Simulation summary

| crystal | symmetry | case | method | remark | result |
|---|---|---|---|---|---|
| slab model of the cubic HfO2 (111) surface (Fm-3m, free-standing, 5 cation layers) | - | at -3% biaxial strain, bare, held to its symmetry | r2SCAN on r2SCAN+rVV10 geometries | not checked against measurements; keeps its phase only while its symmetry is held | E_surf (mean of both faces, relative to the equally strained crystal) 0.8 J/m²; energy relative to the unstrained bulk monoclinic (P21/c) phase 504.9 meV per cation; unsigned vacuum potential jump ΔV_vac between opposite faces 0.00 eV |
| slab model of the tetragonal ZrO2 (101) surface (P42/nmc, free-standing, 5 cation layers) | - | H2O adsorbed on both surfaces at 2 per 45 Å² each, indexed to lattice parameters 3.6, 3.6 and 5.2 Å | r2SCAN on r2SCAN+rVV10 geometries | the same calculation in r2SCAN+rVV10 missed its lab check | E_surf (mean of both faces, relative to the crystal and free H2O at 0 K) 0.3 J/m²; adsorption energy per H2O relative to the bare film (negative if favorable) -1.366 eV |
| slab model of the tetragonal Hf0.5Zr0.5O2 (110) surface (P42/nmc, free-standing, 6 cation layers) | - | indexing basis (a, b, c) = (3.6, 3.6, 5.2) Å, interleaved Hf and Zr planes, ε∥ = -1.5% (biaxial), both faces bare | HSE06 on r2SCAN+rVV10 geometries | not checked against measurements; it may have no barrier to the lower form; only metastable | E_surf (mean of both faces, relative to the equally strained crystal) 1.7 J/m²; energy relative to the unstrained bulk monoclinic (P21/c) phase 596.1 meV per cation; unsigned vacuum potential jump ΔV_vac between opposite faces 0.01 eV |
| freestanding (110)-oriented cubic fluorite CeO2 (Fm-3m) film 7 cation layers thick | - | pristine surface | LDA on r2SCAN+rVV10 geometries | not checked against measurements | E_surf (mean of both faces) 1.3 J/m²; energy relative to the bulk cubic (fluorite, Fm-3m) phase 500.3 meV per cation; unsigned vacuum potential jump ΔV_vac between opposite faces 0.00 eV |
| unsupported (11-20) slab of corundum-type α-Al2O3 (space group R-3c) containing 6 cation layers | - | O exchanged for NH on both surfaces at 2 per 36 Å² each, indexed to lattice parameters 4.8, 4.8 and 13.0 Å | LDA on r2SCAN+rVV10 geometries | not checked against measurements | E_surf (mean of both faces, relative to the crystal and free NH3 and H2O at 0 K) 3.0 J/m²; energy relative to the bulk α (corundum, R-3c) phase and free NH3 and H2O at 0 K 562.0 meV per cation; ΔE per O → NH substitution vs. the bare slab (NH3 in, H2O out, negative if favorable) 0.705 eV |
| a free-standing (001) film of 6 cation layers cut from brookite (Pbca) TiO2 | - | indexed on a 9.2 × 5.4 × 5.1 Å cell, at -2% biaxial strain, bare | r2SCAN on r2SCAN+rVV10 geometries | not checked against measurements | E_surf (mean of both faces, relative to the equally strained crystal) 1.2 J/m²; unsigned vacuum potential jump ΔV_vac between opposite faces 0.00 eV |
| Al3Ti | I4/mmm | (110) surface, outer planes as cut: Al2/AlTi/Al2/AlTi at depths of 0.0/1.4/2.7/4.1 Å, axes: 3.8 × 3.8 × 8.6 Å | optB88-vdW//rev-vdW-DF2 | not checked against measurements | E_surf (at mid-range chemical potentials) 1.3 J/m² |
| WSi2 | - | (3 3 -2) facet, C11b structure, unreconstructed, vicinal to (110), third lowest-energy edge termination in PBEsol at midway chemical potentials, whose least coordinated atom is W with 5 neighbours, with 1 fewer Si atom per period than the crystal and its terraces would have | RPBE on rescaled PBEsol geometries | not checked against measurements | E_surf (chemical potentials midway between the pure elements' limits) 2.5 J/m² |
| free-standing (100) film of 6 cation layers cut from body-centred tetragonal (P42/mnm) GaN | - | orientation referred to a 5.5 Å × 5.5 Å × 3.2 Å cell, 2×1 periodic cell, after adsorption of 2 H2O per 35 Å² on each face | LDA on r2SCAN+rVV10 geometries | the same calculation in r2SCAN+rVV10 missed its lab check | E_surf (mean of both faces, relative to the crystal and free H2O at 0 K) -0.6 J/m²; adsorption energy per H2O relative to the bare film (negative if favorable) -2.091 eV |
| isolated SnO2(110) slab of 3 cation planes built from the α-PbO2-like Pbcn phase | - | clean slab, indexed to a 4.7 × 5.7 × 5.2 Å bulk cell | LDA on r2SCAN+rVV10 geometries | not checked against measurements | E_surf (mean of both faces) 1.5 J/m²; energy above the bulk P42/mnm rutile phase 650.8 meV per cation; bulk energy of the corresponding polymorph with respect to rutile (P42/mnm) 36.8 meV per cation; unsigned vacuum potential jump ΔV_vac between opposite faces 0.00 eV |
| ZrAl3 (112) | I4/mmm | outer planes as cut: AlZr/Al2/AlZr/Al2 at depths of 0.0/0.7/1.4/2.1 Å, axes: 4.0 × 4.0 × 17.3 Å | optB88-vdW//rev-vdW-DF2 | not checked against measurements | E_surf (at mid-range chemical potentials) 1.8 J/m² |
| Ir | Fm-3m | (11 -1 1) facet, unreconstructed (100) vicinal | r2SCAN+rVV10 on rescaled PBEsol geometries | not checked against measurements | E_surf 3.6 J/m² |
| wurtzite ZnO (11-20) slab model (space group P63mc, 10 cation layers, no substrate) | - | O → 2 F substitution, 1 per 29 Å² on each side | LDA on r2SCAN+rVV10 geometries | not checked against measurements | E_surf (mean of both faces, relative to the crystal and free HF and H2O at 0 K) 0.6 J/m²; energy relative to the bulk wurtzite (P63mc) phase and free HF and H2O at 0 K 116.0 meV per cation; reaction energy ΔEr of the pristine film with HF, releasing H2O, per O replaced by 2 F (negative if favourable) -1.054 eV; unsigned vacuum potential jump ΔV_vac between opposite faces 0.01 eV |
| freestanding (110)-oriented film of rocksalt AlN (Fm-3m, 7 cation layers thick) | - | pristine surface | r2SCAN+rVV10 | not checked against measurements | E_surf (mean of both faces) 3.8 J/m²; energy difference ΔE relative to the bulk P63mc wurtzite polymorph 1073.3 meV per cation; energy of the crystal that it was cut from relative to the bulk wurtzite (P63mc) phase 289.1 meV per cation; unsigned vacuum potential jump ΔV_vac between opposite faces 0.02 eV |